Simulation summary

CsK2LaI6 [R3]; mBEEF; formation energy: -1.84 eV per atom
Pb₃Se₄ [C2/m]; r²SCAN+rVV10 (remark: doubtful: it includes the strain energy of another functional's geometry); formation energy: -0.41 eV per atom
CaCoCu₂ [R3m]; r²SCAN+rVV10; formation energy: 0.15 eV per atom
NbRu₄Mo [P6̄m2]; PET-OMat-S (machine-learned potential); formation energy: 0.00 eV per atom
AuIrSe₂ [R3̄m]; HSE06; formation energy: -0.39 eV per atom
WTi₃N₄ [Pmm2]; mBEEF (remark: doubtful: it includes the strain energy of another functional's geometry); formation energy: -1.30 eV per atom
Zn₄SSeTe₂ [P3m1]; r²SCAN+SOC; formation energy: -0.68 eV per atom
HgGa₂Se₂Te₂ [C2]; LDA (remark: doubtful: it includes the strain energy of another functional's geometry); formation energy: -0.36 eV per atom
MgCdS₂ [Pmmn]; PET-OMAD-S (machine-learned potential); formation energy: -1.00 eV per atom
TiTaCu₂ [P2/m]; HSE06; formation energy: 0.26 eV per atom
Pd₁₀ZnIn [C2/m]; HSE06; formation energy: -0.39 eV per atom
Zr₃SiS [Cmcm]; MACE-MPA-0 (machine-learned potential); formation energy: -1.09 eV per atom
Ag₃VTe₄ [P4̄3m]; PBEsol; formation energy: -0.07 eV per atom
Ti₂Pt₂GeSi [P4̄m2]; SevenNet-l3i5 (machine-learned potential); formation energy: -0.92 eV per atom
InAl₂As₂P [P3m1]; r2SCAN; formation energy: -0.53 eV per atom
SrH₂CaO₂BrCl [Cm]; MACE-MPA-0 (machine-learned potential); formation energy: -2.21 eV per atom
FeRuRh₁₀ [C2/m]; HSE06 (remark: not the ground state; doubtful); formation energy: -0.08 eV per atom
Ru₂CuAl₃ [Cmmm]; rev-vdW-DF2; formation energy: -0.57 eV per atom
ZrAuGa [C2/m]; r2SCAN; formation energy: -0.63 eV per atom
TaMoGe₂Si₂ [Amm2]; RPA@r²SCAN; formation energy: -0.25 eV per atom
Cu₄Pt [C2/m]; HSE06 (remark: doubtful: it includes the strain energy of another functional's geometry); formation energy: -0.13 eV per atom
La2Sc3In2N7 [R3m]; MACE-MPA-0 (machine-learned potential); formation energy: -1.07 eV per atom
InGa₅PBi₅ [Pmm2]; PET-OMat-S (machine-learned potential); formation energy: 0.03 eV per atom
YTa₂Ru₃ [P4/mmm]; HSE06; formation energy: -0.59 eV per atom